We ran SOGGA11 on V$_{4}$ZnCuC$_{2}$ (P$\bar{6}$m2) and found that its density of states within about 0.2 eV of the Fermi energy is 0.791 states/eV per atom. We ran HISS on HfTiSi (P4/nmm) and found that its density of states within about 0.2 eV of the Fermi energy is 0.581 states/eV per atom. When ZrGaTl$_{2}$ (I4/mmm) is calculated with LDA, the density of states within about 0.2 eV of the Fermi energy is 0.324 states/eV per atom and the mean Fermi velocity ⟨v$_{F}$⟩ is 7.061 10⁵ m/s. When Ca3CuAl3Si2 (P-62m) is calculated with HSEsol+SOC, the density of states within about 0.2 eV of the Fermi energy is 0.182 states/eV per atom. When Au$_{2}$Sn (I4/mmm) is calculated with LDA (VWN)+SOC, the density of states within about 0.2 eV of the Fermi energy is 0.284 states/eV per atom. We ran PBEsol on TiRuNiAl (F$\bar{4}$3m) and found that its density of states within about 0.2 eV of the Fermi energy is 0.732 states/eV per atom, its mean Fermi velocity ⟨v$_{F}$⟩ is 3.312 10⁵ m/s, its Voigt–Reuss–Hill shear modulus is 62.26 GPa, its VRH Young's modulus is 169.4 GPa, its single-crystal elastic constant C11 is 237.8 GPa and its single-crystal elastic constant C12 is 185.3 GPa. When La$_{2}$PTe (R$\bar{3}$m) (on the lattice of La2AsTe) is calculated with HSE06, the density of states within about 0.2 eV of the Fermi energy is 0.382 states/eV per atom and the mean Fermi velocity ⟨v$_{F}$⟩ is 5.947 10⁵ m/s. When TaW3Mo4 (Pmm2) is calculated with HSEsol, the density of states within about 0.2 eV of the Fermi energy is 0.382 states/eV per atom. We ran WC on CoNi3Cu2Sn2 (Fmmm) (at 3 GPa) and found that its density of states within about 0.2 eV of the Fermi energy is 0.446 states/eV per atom. We ran r2SCAN on ZnV$_{2}$Te$_{4}$ (C2/m) and found that its density of states within about 0.2 eV of the Fermi energy is 0.242 states/eV per atom, its degree of spin polarisation around E$_{F}$ is 82.51 % and its largest on-site spin moment is 2.206 Bohr magnetons. When ZrMoN (P4/nmm) (+1% uniaxial strain along [110], other dimensions held) is calculated with TM, the density of states within about 0.2 eV of the Fermi energy is 0.428 states/eV per atom. When MoNi$_{2}$Al (P4/mmm) is calculated with r2SCAN, the density of states within about 0.2 eV of the Fermi energy is 0.757 states/eV per atom and the mean Fermi velocity ⟨v$_{F}$⟩ is 3.856 10⁵ m/s. When HfZrAl2 (Amm2) is calculated with HSE06, the density of states within about 0.2 eV of the Fermi energy is 0.466 states/eV per atom and the mean Fermi velocity ⟨v$_{F}$⟩ is 5.834 10⁵ m/s. We ran r2SCAN on VMoSi$_{2}$ (Pmm2) (on the lattice of TiMoSi2) and found that its density of states within about 0.2 eV of the Fermi energy is 0.711 states/eV per atom, its mean Fermi velocity ⟨v$_{F}$⟩ is 4.329 10⁵ m/s, its unscreened plasma energy averaged over polarisation directions is 5.459 eV and its direction-averaged ρλ is 8.753 10⁻¹⁶ Ω m². When Sc$_{2}$Rh$_{6}$B (Fm$\bar{3}$m) is calculated with LDA, the density of states within about 0.2 eV of the Fermi energy is 0.589 states/eV per atom. When SrPdSi (P6$_{3}$/mmc) is calculated with HSE06, the density of states within about 0.2 eV of the Fermi energy is 0.717 states/eV per atom, the single-crystal elastic constant C11 is 91.41 GPa, the single-crystal elastic constant C12 is 106.5 GPa, the single-crystal elastic constant C13 is 42.29 GPa, the single-crystal elastic constant C33 is 76.95 GPa and the single-crystal elastic constant C44 is 24.58 GPa. We ran optB88-vdW on Ca$_{2}$Cu$_{3}$Ga (Cm) and found that its density of states within about 0.2 eV of the Fermi energy is 0.551 states/eV per atom. When MgSc$_{3}$Ir$_{2}$ (P4/mmm) is calculated with HISS+SOC, the density of states within about 0.2 eV of the Fermi energy is 0.244 states/eV per atom. We ran rSCAN on AuAg5 (P4/mmm) and found that its density of states within about 0.2 eV of the Fermi energy is 0.264 states/eV per atom. We ran HSE06 on Pt2AuCu (P4/mmm) and found that its density of states within about 0.2 eV of the Fermi energy is 0.449 states/eV per atom and its mean Fermi velocity ⟨v$_{F}$⟩ is 7.788 10⁵ m/s. We ran r2SCAN on HfTi$_{3}$Zn$_{4}$ (I4/mmm) and found that its density of states within about 0.2 eV of the Fermi energy is 0.889 states/eV per atom. We ran HSE06 on TiC (P$\bar{6}$m2) and found that its density of states within about 0.2 eV of the Fermi energy is 0.105 states/eV per atom. We ran HSE06 on RhCuAl$_{2}$ (P4/mmm) and found that its density of states within about 0.2 eV of the Fermi energy is 0.288 states/eV per atom, its mean Fermi velocity ⟨v$_{F}$⟩ is 8.693 10⁵ m/s, its Voigt–Reuss–Hill shear modulus is 63.08 GPa, its VRH Young's modulus is 168.2 GPa, its Poisson's ratio from the Hill-averaged bulk and shear moduli is 0.333 and its polycrystalline longitudinal sound velocity is 6.026 km/s. When PdNiAgIn$_{2}$ (P3m1) (at 4 GPa) is calculated with LAK, the density of states within about 0.2 eV of the Fermi energy is 0.521 states/eV per atom. When V3Si (Pm-3m) is calculated with MS-B86bl, the density of states within about 0.2 eV of the Fermi energy is 1.278 states/eV per atom and the mean Fermi velocity ⟨v$_{F}$⟩ is 1.893 10⁵ m/s. When NbRh$_{2}$Hg (I4/mmm) is calculated with HSE06, the density of states within about 0.2 eV of the Fermi energy is 0.343 states/eV per atom, the mean Fermi velocity ⟨v$_{F}$⟩ is 6.872 10⁵ m/s, the Voigt–Reuss–Hill shear modulus is 85.46 GPa, the VRH Young's modulus is 227.6 GPa, the single-crystal elastic constant C11 is 281.8 GPa and the single-crystal elastic constant C12 is 183.4 GPa. We ran PBEsol on Ti3AuN (Pm-3m, #221) and found that its density of states within about 0.2 eV of the Fermi energy is 0.993 states/eV per atom, its degree of spin polarisation around E$_{F}$ is 19.97 %, its Voigt–Reuss–Hill shear modulus is 76.85 GPa, its VRH Young's modulus is 204.2 GPa, its single-crystal elastic constant C11 is 331.9 GPa and its single-crystal elastic constant C12 is 131.7 GPa. When Pd4AgAl5 (P4/mmm) is calculated with HSE06, the density of states within about 0.2 eV of the Fermi energy is 0.257 states/eV per atom. We ran PBEsol+SOC on CeCuOS (P4/nmm) and found that its density of states within about 0.2 eV of the Fermi energy is 1.494 states/eV per atom, its largest on-site spin moment is 0.801 Bohr magnetons and its max. abs. orbital moment on a single atom is 0.727 Bohr magnetons. We ran rev-vdW-DF2 on Pb$_{3}$GeSi$_{6}$ (R3m) and found that its density of states within about 0.2 eV of the Fermi energy is 0.123 states/eV per atom. We ran PBEsol on PdGe (P213) and found that its density of states within about 0.2 eV of the Fermi energy is 0.327 states/eV per atom. When CdSnAsSb (R3m) is calculated with HSE06, the density of states within about 0.2 eV of the Fermi energy is 0.016 states/eV per atom, the Voigt–Reuss–Hill shear modulus is 20.68 GPa, the VRH Young's modulus is 53.61 GPa, the single-crystal elastic constant C11 is 86.54 GPa, the single-crystal elastic constant C12 is 36.23 GPa and the single-crystal elastic constant C13 is 20.04 GPa.